Computed values

Formula; Symmetry; Functional; Remark; Magnetization M [μ_B/atom]
CaYFeH5; No. 44; r2SCAN meta-GGA; -; 0.00
LaCoNi4; P6/mmm; r2SCAN meta-GGA; -; 0.49
VP2O7; No. 4; r2SCAN+U; the magnetic order is undecided; 0.10
MnFe4CoSi4; No. 8; DFT (PBE); -; 0.40
KCaLaWO6; No. 216; r2SCAN meta-GGA; -; 0.00
EuCr2Os4Si2; No. 139; r2SCAN meta-GGA; -; 0.49
ZrReMn; No. 74; DFT (PBE); -; 0.47
Cs4Fe5O10; No. 5; r2SCAN+U; -; 0.00